First-principles data

trigonal C2 Mo1 Si1 (P3m1); DFT-PBE; mean Fermi velocity ⟨vF⟩: 3.657 10⁵ m/s
CoSe (P63/mmc); DFT-PBEsol (remark: doubtful); mean Fermi velocity ⟨vF⟩: 3.239 10⁵ m/s
InGaNSb (R3m); PW91 (remark: doubtful); mean Fermi velocity ⟨vF⟩: 3.923 10⁵ m/s
monoclinic Ge1 Si1 Ti2 (C2/m); DFT-PBEsol (remark: doubtful); mean Fermi velocity ⟨vF⟩: 3.528 10⁵ m/s